Calculations on Ag1 Au1 Cu2 Pt3 (P1) with PET-OMAD-S (machine-learned potential) yield an energy of mixing from Pt3Ag2Cu2 and Pt3Au2Cu2 in the C2/m structure of -2.796 meV/atom.